First-principles data

rev-vdW-DF2 predicts that SSe2TeW2 [P3m1, trigonal] (biaxial ε∥ = +0.8%, (0001) plane) has an E(ε) − E(0) of 1.526 meV per atom and a mean in-plane stress σ∥ (positive = tensile) of 1.688 GPa.